Calculated properties

LDA (VWN) gives monoclinic Bi₂ScSbS₃Te₃ (Cm, #8) (remark: doubtful: it includes the strain energy of another functional's geometry) an energy of mixing ΔE_mix (reference states: Bi₂Sb₂S₃Te₃ and Bi₂Sc₂S₃Te₃, both in space group Cm) of -13.67 meV atom⁻¹.